Simulation summary

| Crystal | Case | Method | Remark | Result |
|---|---|---|---|---|
| N-segregated Rh(111)/TiN(001) coincidence interface | most stable site, one solute atom per 1.00 nm², matched at 16:11 surface cells, rotated by 4.3°, TiN strained by 2.4% and -0.8% | r2SCAN | an idealized interface, with no sites tried inside the TiN | shortest N-Rh distance from the solute 1.87 Å; shortest N-Ti distance from the solute 1.95 Å; shortest N-N distance from the solute 2.31 Å; Bader charge of the N solute -1.01 e; Voronoi volume of the N solute 8.7 Å³ |
| interstitial N at the coincidence interface of RhAl(110) with O-terminated α-quartz SiO2(0001) | most stable site, one solute atom per 1.25 nm², matched at 10:6 surface cells, rotated by 0°, SiO2 strained by 0.9% and -1.1% | r2SCAN | an idealized interface, with no sites tried inside the SiO2; the partner has distorted | shortest N-Rh distance from the solute 1.78 Å; Bader charge of the N solute -0.72 e; Voronoi volume of the N solute 13.7 Å³ |
| N at the Σ11 (113)[1-10] symmetric tilt grain boundary in fcc Rh | most stable site, one solute atom per 0.84 nm² | r2SCAN | - | shortest N-Rh distance from the solute 1.91 Å; Bader charge of the N solute -0.87 e; Voronoi volume of the N solute 9.3 Å³ |